First-principles data

Q: What does PET-OMAD-S (machine-learned potential) give for Sn2AsP in No. 123?
A: The G_VRH is 36.32 GPa, the polycrystalline Young's modulus (Hill) is 93.70 GPa, the mixing energy relative to SnP and SnAs in the Fm-3m structure is 11.83 meV per atom, the Voigt-Reuss-Hill Poisson ratio ν_VRH is 0.290, the longitudinal wave speed c_L in a polycrystal is 4.367 km/s and the v_t (polycrystal) is 2.375 km/s.

Task: estimate the GGA-PBEsol result for the (001) surface of Ga2PAs in C2/m (6.7 Å film).
Answer: surface formation energy 0.68 J/m²

Task: estimate the r2SCAN meta-GGA result for titanium lead sulfide (TiPb2S6) in No. 164.
Answer: calculated ε(lowest unoccupied) − ε(highest occupied) 0.177 eV

Q: What does GGA-PBEsol give for As replacing S (AsS) (next to 2 Sn and 1 Ti) in titanium tin sulfide (TiSn3S8) in No. 166 (1-in-16 replacement)?
A: The cell length a is 7.291 angstrom, the cell parameter along the c axis is 17.49 angstrom, the average nearest-neighbor distance at the 3-coordinate dopant site is 2.725 angstrom and the per-atom volume change ΔV/V_0 is 1.573 %.